Simulation summary

- Na3Ag2AuS3 [Cmcm]: r²SCAN static dielectric constant ε0 7
- SrPb2 [P-3m1]: optB86b-vdW E_form -0.4 eV per atom
- ZnCo2Se4 [P3m1]: r2SCAN+rVV10 calculated Eg 0.0 eV
- CeHfSbO6 [P312], temperature: 300: HSE relative contribution of four-phonon processes to the scattering of heat-carrying modes at room temperature, from the Boltzmann transport equation with HSE06 4.2 %, Λ50 at room temperature (phonon BTE, HSE06) 39.3 nm
- rock-salt MgSe [Fm-3m]: HSE E_form -1.4 eV per atom [expt.: formation enthalpy -272 kJ/mol (NaCl type (B1), 298 K)]
- RbK4Ba [P-3m1]: r²SCAN E_form 0.0 eV per atom
- Ba2BiMgO6 [Fm-3m]: r²SCAN shear modulus of elasticity 54 GPa, Young's modulus 140 GPa
- Y4P2S [R-3m]: r²SCAN E_form -1.7 eV per atom
- TiTcN [P4/mmm]: r²SCAN mean atomic volume 11 Å3/atom
- GaAl4Sb5 [R3m], carriers: electrons, level: amset-hse06, length: 16, thickness: 5, oxide: 1, gates: 2, supply: 0.7, off: -8: HSE NMOS subthreshold slope 67 mV per decade, n-MOSFET drain-induced barrier lowering 45 mV/V, electron mobility along the channel 3930 cm2/V·s, POP scattering rate for electrons in the channel 3.4 per ps
- K2Ge2S5·H2O [P1]: r²SCAN shear modulus of elasticity 6 GPa, Young's modulus 14 GPa
- FeVO3 [R3c]: r2SCAN+U E_form -2.1 eV per atom
- K2NaAlGeS5 [P1]: r²SCAN shear modulus of elasticity 6 GPa, Young's modulus 14 GPa
- Mg2Ti3O8 [P4332]: PBE0, of the electrons alone, at long wavelengths birefringence Δn 0.000, index of refraction 1.974
- CaSnTe2 [Pm]: HSE06, on the structure from r2SCAN+rVV10 ε∞ (HSE06) 18.52
- KBiTeSe [R3m], temperature: 900, bands: hse06, carriers: holes, doping: 19: strained cells' stresses (r2SCAN+rVV10) P-wave modulus (AMSET input) 60 GPa
- Rh5Ga5Sb [P3m1], spin-orbit: if heavy: the Boltzmann equation for a metal (r2SCAN, scaled by Ziman's formula, with PBEsol's spin-orbit correction) ρph(77 K) from Ziman's formula (r2SCAN, with any SOC correction) 4.61 μΩ-cm
- Rb2GeBr6 [Fm-3m]: r2SCAN+rVV10 magnetic moment 0.0 μB per atom
- In5O2 [P-3m1], spin-orbit: if heavy: linear response in r2SCAN λe-ph 1.05
- Cd4Te3Se [P-43m], (210) face: r2SCAN+rVV10 surface formation energy 0.6 J m-2
- Na4GaAlTa2O10 [Pmc21]: an optimally tuned hybrid (PBE-based) tuned amount of Fock exchange in the short range 31.5 %
- ZrMoN2 [Pnma], (103) surface: r²SCAN surface formation energy 2.0 J m-2
- Na5Ca2LaN2 [R-3m], spin-orbit: if heavy: r²SCAN minimum eigenvalue of the electron-phonon resistivity tensor ρe-ph at room temperature 4.53 μΩ-cm, resistivity anisotropy ρ_max/ρ_min 145.63, ρph(77 K) from Ziman's formula (r2SCAN, with any SOC correction) 1.15 μΩ-cm, relative increase in electron-phonon resistivity with temperature at room temperature in r²SCAN (spin-orbit correction included, if any) 0.362 % per K, Drude relaxation time at room temperature (r2SCAN, with any spin-orbit correction) 41.8 fs, Drude plasma energy at the r2SCAN level, with any correction for the spin-orbit interaction 4.16 eV
- V6GeSi [Pm-3]: r²SCAN E_form -0.4 eV per atom
- Zn4TeS3 [I-42m], (102) face: r2SCAN+rVV10 surface formation energy 0.6 J m-2
- HfTaAl6 [I4mm], (110) surface: r²SCAN surface formation energy 1.7 J m-2
- CaScB3O7 [P21], temperature: 300: Boltzmann equation in the hybrid HSE06 direction-averaged lattice thermal conductivity κ_lat at room temperature from the HSE06 phonon BTE 11.36 W/mK, lattice thermal conductivity along the least conductive direction at room temperature (BTE, HSE06) 10.67 W/mK, κph anisotropy ratio (max/min, 300 K, HSE06-BTE) 1.12, mode-averaged relative phonon linewidth ⟨Γ/ω⟩ (HSE06 + BTE, 300 K) 1.09 %, relative coherence contribution to the lattice thermal conductivity at room temperature (BTE, HSE06) 5.14 %
- CmFeB [P4/nmm]: r²SCAN E_form -0.2 eV per atom
- Cs2BrCl5 [P21/m]: r2SCAN+rVV10 pressure dependence of the mean index of refraction d⟨n⟩/dP 54.36 10⁻³ per GPa, largest longitudinal-mode acousto-optic figure of merit 134.08 10⁻¹⁵ s³/kg, highest value of the Brillouin figure n⁷p²/(ρv) 1572.9 10⁻⁹ m² s/kg
- ZrRhSn [P-62c]: r²SCAN bulk elastic modulus 155 GPa
- Pb2ScSbO6 [R3]: r²SCAN crystal density 6.55 g/cm³, energy above the convex hull of competing phases 43 meV atom⁻¹, atomisation energy per atom 4.93 eV per atom
- BeGa2O4 [Pnma], start: r²SCAN, carriers: holes: G0W0@r2SCAN G0W0 hole effective mass along the lightest direction 1.49 m₀, one-shot GW effective mass of holes in the heaviest direction 1.90 m₀, assured hole density-of-states effective mass (G0W0) 1.52 m₀, Nv*K* (holes, G_0W_0) 0.9, assured p-type complexity factor calculated with G0W0 0.9